Simulation summary

compound & system & functional & remark & Eckart transmission coefficient for the highest-energy transition state at 100 °C & Eckart transmission coefficient for the highest-energy transition state at 200 °C & Eckart transmission coefficient for the highest-energy transition state at 300 °C & Eckart transmission coefficient for the highest-energy transition state at 400 °C \\
\hline
gas-phase reaction MoOF4 + B(OH)(OSiH3)2 → Mo(OB(OSiH3)2)(OH)F4 & second reactant: a molecular model of boron's hydroxyl; surface modeled: silica & ωB97M-V//ωB97X-D3(BJ) (ωB97X-V for some structures) & - & 3.3 & 2 & 1.6 & 1.4 \\
protonolysis reaction SiCl(CH$_{3}$)$_{3}$(g) + N$_{2}$H$_{4}$(g) → Si(CH$_{3}$)$_{3}$(NHNH$_{2}$)(g) + HCl(g) & - & ωB97M-V//ωB97X-D3(BJ) & - & 1 & 1 & 1 & 1 \\
the gas-phase abstraction Ir(MeCp)(cod) + OH → Ir(cyclo[CH2CH2CHCHCH2CHCHCH])(MeCp) + H2O & cod: 1,5-cyclooctadiene & ωB97M-V//ωB97X-D3(BJ) & - & 1 & 1 & 1 & 1 \\
homogeneous gas reaction in which TiBr$_{4}$ and SiH$_{2}$I$_{2}$ swap ligands to yield TiBr$_{3}$I and SiH$_{2}$BrI & - & ωB97M-V//ωB97X-D3(BJ) & - & 1 & 1 & 1 & 1 \\
homogeneous gas reaction in which MoO$_{2}$Cl$_{2}$ and Zn(C$_{2}$H$_{5}$)$_{2}$ swap ligands to yield MoO$_{2}$(C$_{2}$H$_{5}$)Cl and Zn(C$_{2}$H$_{5}$)Cl & - & ωB97M-V//ωB97X-D3(BJ) & - & 1 & 1 & 1 & 1 \\
gas-phase protolysis Ru(C2H5)Cp(CO)2 + HCOOH → Ru(C2H5)(HCOO)(CO)2 + CpH & - & ωB97M-V//ωB97X-D3(BJ) (ωB97X-V for some structures) & - & 4 & 2.2 & 1.7 & 1.5 \\
gas-phase reaction MoCl5 + cyclo[NHSiH2NHSiH2] → Mo(cyclo[NSiH2NHSiH2])Cl4 + HCl & second reactant: a molecular model of a silazane ring of two Si; surface modeled: silicon nitride & ωB97M-V//ωB97X-D3(BJ) & - & 1 & 1 & 1 & 1 \\
gas-phase reaction CH3CH2SH + Si(O)(OSiH3)3 → CH2CH2SH + Si(OH)(OSiH3)3 & second reactant: a molecular model of a non-bridging oxygen, which is an Si-O radical; surface modeled: silica & ωB97M-V//ωB97X-D3(BJ) & - & 1 & 1 & 1 & 1 \\
gas-phase reaction MoO2Br2 + Si(OH)(CH3)(OSiH3)2 → MoO(OSi(CH3)(OSiH3)2)(OH)Br2 & second reactant: a molecular model of a silanol beside a methyl; surface modeled: a low-k organosilicate & ωB97M-V//ωB97X-D3(BJ) & - & 4 & 2.2 & 1.7 & 1.5 \\
the gas-phase reaction HfCl4 + cyclo[NHSiH2NHSiH2] → Hf(NHSiH2NHSiH2Cl)Cl3 & second reactant: a molecular model of a silazane ring of two Si; surface modeled: silicon nitride & ωB97M-V//ωB97X-D3(BJ) & - & 1 & 1 & 1 & 1 \\
the gas-phase oxidative addition Mo(CO)5 + CH3CH2I → Mo(C2H5)I(CO)5 & - & ωB97M-V//ωB97X-D3(BJ) & - & 1.1 & 1.1 & 1 & 1 \\
gas-phase reaction MoO2Br2 + SiH3OH → MoO(OSiH3)(OH)Br2 & second reactant: a molecular model of a lone silanol, in its smallest model; surface modeled: silica & ωB97M-V//ωB97X-D3(BJ) & - & 4.6 & 2.4 & 1.8 & 1.5 \\
insertion channel of the gas-phase SiCl$_{2}$ + GeH$_{4}$ reaction leading to GeH$_{3}$SiHCl$_{2}$ & - & ωB97M-V//ωB97X-D3(BJ) & - & 1.2 & 1.1 & 1.1 & 1.1 \\
gas-phase metathesis of Ga(CH$_{3}$)$_{3}$ with SiH$_{3}$N(CH$_{3}$)$_{2}$ to form Ga(N(CH$_{3}$)$_{2}$)(CH$_{3}$)$_{2}$ and SiH$_{3}$CH$_{3}$ & - & ωB97M-V//ωB97X-D3(BJ) & - & 1.1 & 1 & 1 & 1 \\
formation of RuH(CH$_{2}$CHCHCH$_{2}$)(SiHCl$_{2}$)(CO)$_{2}$ from Ru(CH$_{2}$CHCHCH$_{2}$)(CO)$_{2}$ and SiH$_{2}$Cl$_{2}$ by gas-phase oxidative addition & - & ωB97M-V//ωB97X-D3(BJ) & - & 1.1 & 1.1 & 1 & 1 \\
gas-phase protolysis MoOCl4 + CH3CH(CH3)OH → MoO(CH3CH(CH3)O)Cl3 + HCl & - & ωB97M-V//ωB97X-D3(BJ) & - & 1 & 1 & 1 & 1 \\
gas-phase reaction Ru(cyclo[CHCHCHCHN])(EtCp) + C6H5OH → Ru(OC6H5)(EtCp) + cyclo[CHCHCHCHNH] & second reactant: a molecular model of a phenolic hydroxyl; surface modeled: an oxidised carbon mask, or a resist & ωB97M-V//ωB97X-D3(BJ) & - & 1 & 1 & 1 & 1 \\
gas-phase reaction Hf(CH3)2Cp2 + Si(OH)(CH3)(OSiH3)2 → Hf(OSi(CH3)(OSiH3)2)(CH3)Cp2 + CH4 & second reactant: a molecular model of a silanol beside a methyl; surface modeled: a low-k organosilicate & ωB97M-V//ωB97X-D3(BJ) & - & 1.1 & 1 & 1 & 1 \\
gas-phase reaction of Ti(N(CH$_{3}$)$_{2}$)4 with Si$_{2}$H$_{6}$ to form Ti(N(CH$_{3}$)$_{2}$)3(SiH$_{3}$) and SiH$_{3}$N(CH$_{3}$)$_{2}$ & - & ωB97M-V//ωB97X-D3(BJ) & - & 1 & 1 & 1 & 1 \\
gas-phase reaction HfCpCl3 + SiF(OH)(OSiH3)2 → Hf(OSiF(OSiH3)2)Cl3 + CpH & second reactant: a molecular model of a silanol beside a fluoride; surface modeled: silica & ωB97M-V//ωB97X-D3(BJ) & another of the model's groups binds in the highest saddle, which may lie too low & 3 & 1.9 & 1.6 & 1.4 \\
the gas-phase reaction Si(OCH3)3(CH2CH2CH3) + SiH3NHSiH3 → Si(OCH3)2(N(SiH3)2)(CH2CH2CH3) + CH3OH & second reactant: a molecular model of an imide bridge; surface modeled: silicon nitride & ωB97M-V//ωB97X-D3(BJ) & - & 1.5 & 1.3 & 1.2 & 1.1 \\
formation of RuH$_{4}$(PF$_{3}$)$_{3}$ from RuH$_{2}$(PF$_{3}$)$_{3}$ and H$_{2}$ by gas-phase oxidative addition & - & ωB97M-V//ωB97X-D3(BJ) & - & 1 & 1 & 1 & 1 \\
gas-phase ligand exchange Ir(MeCp)(cod) + AlH3 → IrH(cod) + AlH2(MeCp) & cod: 1,5-cyclooctadiene & ωB97M-V//ωB97X-D3(BJ) & - & 1 & 1 & 1 & 1 \\
gas-phase reaction MoOF4 + Si(NH2)4 → MoO(NHSi(NH2)3)F3 + HF & second reactant: a molecular model of an amino group; surface modeled: silicon nitride & ωB97M-V//ωB97X-D3(BJ) & - & 1.3 & 1.2 & 1.1 & 1.1 \\